First-principles data

crystal & space group & system & method & remark & result \\
\hline
Hf-N scission by HCl at an oxidized Hf nitride surface (aqueous, cluster model Hf(OH)$_{3}$-NHHf(OH)$_{3}$) & - & reactants plus 3 explicit H2O, preformed etchant complex conc. 1 M, incoming group attaches to the metal first & LC-ωPBE-D3(BJ)/SMD//B3LYP-D4 & this method missed its lab check; the metal has fewer neighbors than in many solids, so may react far more easily than its film; the metal may hold too few waters; ωB97M-V's barriers on metals are below measured ones; forms with a further bridge, which can be much lower, were left out & Gibbs free energy barrier at 25 °C (largest rise from the reactants or any preceding minimum) 65.3 kJ mol⁻¹; log10(k$_{Eyring}$/s⁻¹) per bond at 25 °C with 1 mol/L pre-associated etchant 1.4 \\
gaseous HfOI2⁺ & - & doublet, cation of: diiodooxohafnium & ωB97X-D3(BJ) & - & Hirshfeld charge on Hf 0.99 e; Hirshfeld charge on O -0.39 e; Hirshfeld charge on each I atom 0.20 e; Hirshfeld spin population ρ$_{spin}$(Hf) 0.00; Hirshfeld spin population ρ$_{spin}$(O) 0.00; Hirshfeld ρ$_{s}$ per I atom 0.50 \\
InGaZnO4 & P2/m & N on O's site, with its cations ordered, on the O site with 2 Ga + 2 Zn neighbours at a mean 1.99 Å, net spin 1 μB at charge +2 and 2 μB at charge +1, in a metastable form at charge +1 & HISS & one charge is never the lowest (negative U); such values missed their lab check & energy released on relaxing charge state +2 from the equilibrium geometry of charge state +1 to its own 1.23 eV; dimensionless Huang–Rhys coupling constant S for the defect relaxing in charge state +2 from its charge +1 geometry 46; effective vibrational quantum ħΩ at charge +2 along the generalized coordinate Q between charge states +2 and +1 23 meV; effective vibrational quantum ħΩ at charge +1 along the generalized coordinate Q between charge states +2 and +1 21 meV; photoluminescence linewidth at 0 K for recombination of a valence-band hole with the defect in charge state +1 0.49 eV \\
Si solute at the (10-11)[1-210] symmetrical tilt grain boundary in hcp Ru & - & 1 solute atom per 0.66 nm² & r2SCAN & this method missed its lab check & minimum segregation energy over all sites, relative to a substitutional site in bulk Ru (negative if bound) -0.84 eV \\